{"compound": "Pb3SeTe2", "space_group": "P-3m1, no. 164", "method": "PBEsol", "calculated Eg (direct) [eV]": 0.501}
{"compound": "antiperovskite InSc3N", "system": "under biaxial strain of -3% in the (001) plane", "method": "PBE", "calculated band-gap energy [eV]": 0.0}
{"compound": "B4N3As", "space_group": "P-6m2, no. 187", "method": "LDA", "electron effective mass m* [m₀]": 0.08}
{"compound": "YAl4N5 (yttrium aluminum nitride)", "space_group": "R-3m, no. 166", "method": "PBE", "V/N [Å³/atom]": 10}
{"compound": "RbLaAl2As2", "space_group": "Pm", "method": "PBE", "formation energy [eV per atom]": -0.5}
{"compound": "Si5Ge2CSn2", "space_group": "Imm2, no. 44", "method": "PBEsol", "V/N [Å³/atom]": 21}
{"compound": "MgLaYO4", "space_group": "I4mm", "system": "at 2 GPa", "method": "MS2", "V/N [Å³/atom]": 13}
{"compound": "ordered Hf0.5Ti0.5S2", "space_group": "Pc, no. 7", "method": "PW91", "remark": "doubtful: it includes the strain energy of another functional's geometry", "formation energy [eV per atom]": -1.3}
{"compound": "ZrSnS4 (zirconium tin sulfide)", "space_group": "P2/m, no. 10", "system": "external pressure of 0.5 GPa", "method": "LDA", "softest optical mode frequency at q = 0 (negative if unstable) [1/cm]": 45.15}
{"compound": "Al2CuO2S2", "space_group": "Imma, no. 74", "system": "uniaxially strained by +1.5% along [010]", "method": "PBEsol", "a-axis lattice constant [Å]": 5.948, "unit cell dimension b [Å]": 7.277, "c [Å]": 8.420, "density ρ [g/cm^3]": 3.894, "average nearest-neighbor distance [Å]": 2.024, "d_min(Al–first shell) [Å]": 1.888}
{"compound": "Sr3Ir2O7", "space_group": "C2/m", "method": "PBEsol", "V/N [Å³/atom]": 13}
{"compound": "TiWSi4", "space_group": "Amm2", "system": "-1.2% biaxial strain in the (001) plane", "method": "PBE", "density of states within about 0.2 eV of the Fermi energy [states/eV per atom]": 0.599, "energy relative to the unstrained structure [meV/atom]": 3.788, "avg. in-plane stress (+ = tension) [GPa]": -3.178}
{"compound": "Ni2Zn3Si (nickel zinc silicide)", "space_group": "Fd-3m, no. 227", "system": "external pressure of 9 GPa", "method": "PBE", "V/N [Å³/atom]": 12}
{"compound": "NbMoS2Se2", "space_group": "P-6m2", "system": "+3% biaxial strain in the (0001) plane, other dimensions held", "method": "LDA", "density of states within about 0.2 eV of the Fermi energy [states/eV per atom]": 0.511}
{"compound": "PtCuAl2", "space_group": "P2/m", "system": "-3% biaxial strain in the (001) plane", "method": "PBEsol", "a-axis lattice constant [Å]": 4.286, "unit cell dimension b [Å]": 2.746, "c [Å]": 4.905, "density ρ [g/cm^3]": 9.557, "average nearest-neighbor distance [Å]": 2.545, "d_min(Pt–first shell) [Å]": 2.545}
{"compound": "RbBa2PCl2", "space_group": "P-6m2", "method": "GW (G0W0@PBE)", "calculated band-gap energy [eV]": 2.2}